Calculated properties

## Si, Zn<sub>Si</sub>–O<sub>i</sub> pair, charge -1, spin 1/2, about Cs symmetry, nucleus: Si with 4 Si at 2.32 to 2.37 Å, 2.32 Å from the atom with the most spin, mean of 2 alike
PBEsol on HSE06 geometries results
net spin within the atom's Voronoi cell: 0.028 electrons